DFT results

HSE06@PBE predicts that Cs1 Na1 Se1 (space group F4̄3m, cubic) has a theoretical E_gap of 2.33 eV. AM05 predicts that O5 Ta2 (space group I4/mmm, tetragonal) (pressure: 2.5 GPa) has a theoretical E_gap of 1.64 eV. When O5 Ta2 (phase not stated) at ambient pressure is measured, the band gap is 4.2 eV (300 K).